First-principles data

ordered InAs$_{0.25}$P$_{0.75}$ in P-43m, germanium atom occupying a phosphorus lattice site, chemically ordered alloy by r2SCAN+rVV10 => Bader charge of the Ge atom (defect charge 0) -0.50 e, Bader charge of the Ge atom (defect charge -1) -0.59 e
amorphous In-Ga-Zn-O (In:Ga:Zn = 4:2:3), O atom (bonded to 2 In, 1 Ga and 1 Zn; 3.35 Å from the defect) at interstitial H (charge -1; as H on metal; nearest metals Zn at 1.7 Å, Zn at 1.8 Å, In at 2.4 Å, In at 3.2 Å and Ga at 3.2 Å) by DFT (r2SCAN) (remark: such values missed their lab check; a learned potential made the glass; usually not the lowest form at this charge; includes a lasting rearrangement of the glass) => quadrupole coupling C_Q of ¹⁷O -3.71 MHz, field-gradient asymmetry η 0.24
gaseous tBu⁺, singlet, cation of: tert-butyl radical by ωB97X-D3(BJ) => shortest C-H bond length 1.098 Å, longest C-H bond length 1.115 Å, C-C bond length 1.464 Å
elementary step HCOO* + * → CO$_{2}$* + H* on Cu(111) by RPBE//rev-vdW-DF2 => activation barrier from the adsorbed reactant 0.97 eV
silicon, nickel at a substitutional site, charge -1, spin 1/2, about Cs symmetry, nucleus: Ni with 4 Si at 2.23 to 2.27 Å, part of the defect and with the most spin by hybrid DFT (HSE06) (remark: transition-metal guests' couplings missed their lab check; not the lowest state that a search found; the ground state is unsure; the orbital term is left out, and may be large) => axial ⁶¹Ni hyperfine coupling b (A∥ = a + 2b) 35.1 MHz
H at an interstitial site in amorphous In-Ga oxide (In:Ga = 2:1 at. ratio) by DFT (r2SCAN) (remark: a learned potential made the glass; not checked against measurements; the RPA puts such levels lower in energy; some of its traps are shallow in r2SCAN, and may ionise in a larger cell) => standard deviation over sites of the transition level (+1/-1) 0.22 eV, standard deviation over sites of the transition level (+1/-1, after any downhill hop at each charge) 0.21 eV
gas-phase dissociative electron attachment e⁻ + RuCpMe(CO)2 → RuMe(CO)2 + Cp⁻ by ωB97M-V//ωB97X-D3(BJ) (remark: not checked against measurements) => thermochemical threshold energy at 0 K 2.41 eV
aqueous conversion of [NbOF(OH)3(H2O)]⁻ (distorted octahedral, singlet) to [NbOF(OH)3]⁻ (trigonal bipyramidal, singlet), atom balance closed with H2O(liq) by r2SCAN-D4/SMD//B3LYP-D4 with no outer waters (remark: not checked against measurements) => standard Gibbs energy change at 25 °C 2.5 kJ/mol
V8C7 in P4332 by RPBE//rev-vdW-DF2 (remark: not checked against measurements) => formation energy -0.5 eV per atom
isolated neutral H–Cr atom pair, lowest-lying state found, classical elastic scattering, repulsive part of the interaction, vs. relative kinetic energy by scalar-relativistic r2SCAN (remark: not checked against measurements) => momentum-transfer cross section (at 100 eV) 0.782 Å², momentum-transfer cross section (at 300 eV) 0.355 Å², momentum-transfer cross section (at 1000 eV) 0.117 Å², momentum-transfer cross section (at 3000 eV) 0.0322 Å²
amorphous InZnO_x (In/Zn = 1/5), O atom (of a hydroxyl; neighbours Zn at 1.96 Å (which has 4 O), Zn at 2.03 Å (4 O), In at 2.46 Å (4 O); H at 0.976 Å; 0.98 Å from the defect) at interstitial H (charge -1; as a hydroxyl; nearest metals Zn at 2.3 Å, Zn at 2.4 Å, Zn at 2.4 Å, Zn at 2.5 Å and In at 2.8 Å) by DFT (r2SCAN) (remark: not checked against measurements; a learned potential made the glass; it may ionize in a larger cell; metals trap two of the electrons, and in HSE06 such forms are almost never as stable as charge +1; without the cell's charged background, about 0.2 eV higher per unit of positive charge; with the core hole its sign may differ) => initial-state O 1s binding-energy shift (relative to its element's mean in the defect-free film) 0.54 eV, initial-state O 1s binding-energy shift (relative to the same atom without the defect) -0.04 eV
structurally rearranged amorphous Si$_{3}$N$_{4}$ surface bearing NH$_{2}$ and NH groups, one impact of a neutral 15 eV Ar atom, incident along the normal, aimed at a point 0.1 Å from the middle of the widest gap between the top atoms, on a line that passes 1.87 Å from H 2.1 Å below the top and 0.54 Å from N 3.1 Å below the top, slab at 0 K, depths below the host's highest atom, negative above it by r2SCAN molecular dynamics (remark: one trajectory, not a mean; a learned potential made the glass) => depth of the projectile (at 1.3 fs) -0.62 Å, depth of the projectile (at 8.8 fs) 0.02 Å, depth of the projectile (at 16.3 fs) 0.65 Å, depth of the projectile (at 25.3 fs) 1.36 Å, depth of the projectile (at 29.8 fs) 1.65 Å, depth of the projectile (at 38.8 fs) 2.02 Å
amorphous In-Ga-Zn-O (In:Ga:Zn = 10:1:1), In atom (bonded to 5 O; 2.34 Å from the defect) at an O vacancy (charge +2; the missing O was bonded to 3 In; nearest metals In at 2.3 Å, In at 2.3 Å, In at 2.5 Å, In at 3.1 Å and In at 3.2 Å) by LAK on r2SCAN geometries (remark: such values missed their lab check, which had only other elements; a learned potential made the glass) => quadrupole coupling C_Q of ¹¹⁵In 123 MHz
surface step CH$_{3}$NC(CH$_{3}$)NCH(ads) → CH$_{3}$NC(CH$_{3}$)N(ads) + CH(ads) on CsCl-structured RuSi(110) with mixed Ru/Si termination by harmonic transition-state theory on r2SCAN+rVV10//rev-vdW-DF2 (remark: the same calculation in rev-vdW-DF2 missed its lab check on barriers) => log10 of the forward rate constant in s⁻¹ (200 °C) 3.5, log10 of the forward rate constant in s⁻¹ (300 °C) 5.1, log10 of the forward rate constant in s⁻¹ (400 °C) 6.3, log10 of the backward rate constant in s⁻¹ (300 °C, per site at unit coverages) 4.8
Ir self-adatom on Ir(111) in the presence of 0.25 ML Cl by DFT (PBEsol) (remark: the same calculation in r2SCAN+rVV10 missed its lab check on metal adatoms; a lower site may have been missed; the added element's arrangement is assumed; one such structure, met by chance) => adsorption energy from the free atom, once it has entered or rearranged the surface -7.121 eV
O at the Σ3 [1-10] symmetric tilt grain boundary with (111) boundary plane in bcc W, interstitial solute, 2.87×10¹⁴ atoms/cm² by r2SCAN + Landauer transport (remark: this method missed its lab check on pure metals' clean boundaries; the functionals differ widely on the added resistance; may not be converged) => specific resistance added to the clean boundary's -0.19 fΩ m², specific resistance 1.28 fΩ m², mean electron reflection probability 51.9 %, Landauer conductance per area 0.4064 ×10¹⁵ S/m²